DFT results

Compound & Symmetry & Functional & Formation energy [eV/atom] \\
\hline
Be2LiCsI3BrCl2 & P1, No. 1 & r²SCAN+rVV10 & -1.40 \\